First-principles data

According to v2-sregTM, PtTi4 in R-3m has a density of electronic states g(E) within roughly 0.2 eV on either side of the Fermi level of 1.321 states/eV per atom. At the PBEsol level, InTiSeS in R3m shows a min. optical phonon freq. at Γ (imag. as negative) of 10.38 cm⁻¹. According to PET-OMat-S (machine-learned potential), CdPt3 in P-6m2 (remark: without LO-TO splitting) has a highest Γ-point phonon frequency of 187 cm⁻¹. According to BEEF-vdW, dihafnium silicide in I4/mcm (+1.2% equibiaxial strain in (001)) has a density of electronic states g(E) within roughly 0.2 eV on either side of the Fermi level of 0.379 states/eV per atom, a strain energy of 5.036 meV atom⁻¹ and a ⟨σ_∥⟩ (tension positive) of 3.623 GPa. At the MS0 level, ScFrSe2 in R-3m shows an orientationally averaged effective hole mass (harmonic average) of 0.481 m₀. According to HSE06, Zn2Mg2S3Te in P3m1 has a formation enthalpy of -1.06 eV atom⁻¹. At the r²SCAN+rVV10 level, Al5MoSc2 in I4mm (in the Sc2MoGa5 lattice) shows a density of electronic states g(E) within roughly 0.2 eV on either side of the Fermi level of 0.431 states/eV per atom. According to PBEsol, ordered Cs0.5Na0.5S in Imm2 has a calculated bandgap energy of 1.58 eV.